Within DFT-r2SCAN, In₃Pt₂PdLa₃ (No. 189) is found to have a field gradient Vzz (Pt) of 40.8 ×10²¹ V/m² and a field gradient's asymmetry (Pt) of 0.00.

Within DFT-r2SCAN, PdIrY₂ (No. 123) is found to have a field gradient Vzz (Ir) of -4.00 ×10²¹ V/m², a field gradient's asymmetry (Ir) of 0.00, a quadrupole coupling size (Ir) of 78.9 MHz and a highest NQR line (Ir) of 39.4 MHz.

Within DFT-r2SCAN, Zr3IrZn2 (P-3m1) is found to have a field gradient Vzz (Ir) of 2.95 ×10²¹ V/m², a field gradient's asymmetry (Ir) of 0.00, a quadrupole coupling size (Ir) of 58.1 MHz and a highest NQR line (Ir) of 29.1 MHz.

Within DFT-r2SCAN, ZnPt₃Pd₃ (No. 176) is found to have a field gradient Vzz (Pt) of 2.15 ×10²¹ V/m² and a field gradient's asymmetry (Pt) of 0.84.